Calculated properties

Compound  System  Theory  Remark  ¹⁷O quadrupolar coupling constant C_Q [MHz]  Quadrupole asymmetry parameter η
am-InGaZnO4  O atom (of a hydroxyl; neighbours Zn at 1.96 Å (which has 5 O), Zn at 2.10 Å (4 O), In at 2.25 Å (5 O); H at 0.978 Å; 0.98 Å from the defect) at interstitial H (charge -1; as a hydroxyl; nearest metals Zn at 2.4 Å, In at 2.6 Å, In at 2.6 Å, Zn at 2.8 Å and In at 3.2 Å)  r2SCAN  such values missed their lab check; a learned potential made the glass; it may ionize in a larger cell; metals trap two of the electrons, and in HSE06 such forms are almost never as stable as charge +1; includes a lasting rearrangement of the glass  -5.43  0.34